Computed values

Q: What does PET-OMat-S (machine-learned potential) give for tetragonal TiTaRu2Al4 [P4mm, #99]?
A: The average volume per atom is 15.9 Å3/atom.

Q: What does PBEsol+DMFT give for a film, in (0001) orientation, of CoPd (film thickness ~8 Å, {111}-oriented with respect to the parent cubic axes, Ag in place of the outermost Pd)?
A: The maximum long-time d-shell magnetic moment in the paramagnetic phase is 1.095 μ_B, the instantaneous d-shell moment (maximum over sites) is 1.701 μ_B and the quasi-particle mass in units of the bare band mass is 3.017.

Q: What does PBEsol give for a neutral La vacancy in Mg2LaZn4 [I4/mmm] (28-atom cell, from the pure elements)?
A: The energy of formation is 2.04 eV.

Q: What does AM05 give for the (110) surface of Rb2Cd2SSe2 [C2/m] (8.1 Å film) (remark: doubtful: it includes the strain energy of another functional's geometry)?
A: The surface energy γ is 0.28 J m⁻².

Task: estimate the r2SCAN+D3(BJ)-ATM result for a (11-20) slab of trigonal Ga2BP3 [P3m1, #156] (3.6 Å slab).
Answer: electron affinity 3.84 eV

Q: What does HSE06 give for a (0 1 0) slab of monoclinic CsLiPbSe2 [C2/m, #12] (9.0 Å slab)?
A: The theoretical VBM–CBM gap is 2.56 eV.

Q: What does r2SCAN+rVV10 give for a (10-10) slab of rhombohedral Sc4PdCu2Ga [R-3m, #166] (6.6 Å slab)?
A: The surface energy γ is 1.71 J m⁻².

Q: What does PBEsol give for a (1 0 0) slab of ThCr2Si2-type NdCo2P2 (7.6 Å slab)?
A: The mean NN distance is 2.290 angstrom, the extent of the slab's atomic coordinates along the surface normal is 5.945 angstrom and the shortest interatomic distance d_min is 2.124 angstrom.

Q: What does PBEsol give for the (100) surface of PtB [I4/mmm] (9.5 Å film)?
A: The surface energy γ is 2.23 J m⁻².

Task: estimate the r²SCAN result for a (1 0 0) slab of monoclinic Cs2BaI4 [C2/m, #12] (13.4 Å slab).
Answer: theoretical VBM–CBM gap 4.27 eV

Q: What does r²SCAN give for a (11-20) slab of trigonal RbScHgBr6 [P312, #149] (14.1 Å slab)?
A: The electron affinity is 4.49 eV.

Task: estimate the DD-RSH-CAM result for orthorhombic MgCu2SiS4 [Pmn21, #31].
Answer: theoretical largest E_g near the Fermi energy 3.770 eV and theoretical E_gap (HOMO-LUMO) 3.770 eV
In the lab, it shows a band gap of 3.2 eV (orthorhombic).

Task: estimate the LDA result for orthorhombic Ag2ZnF5 [Cmcm, #63].
Answer: average DOS within approximately ±0.4 eV of the Fermi level 0.527 states/eV per atom

Q: What does BEEF-vdW give for a neutral vacant gallium site (site 2 of 2) in rhombohedral Ga2Al5Sb7 [R3m, #160] (42-site supercell)?
A: The theoretical E_gap (HOMO-LUMO) is 0.000 eV.

Q: What does HSE06 give for monoclinic Ta4MoVC6 [C2/m, #12] (remark: doubtful: it includes the strain energy of another functional's geometry)?
A: The E_f is -0.54 eV atom⁻¹.

Task: estimate the MS0 result for orthorhombic UAu2Al2 [Cmme, #67] (remark: not the ground state).
Answer: average volume per atom 19.5 Å3/atom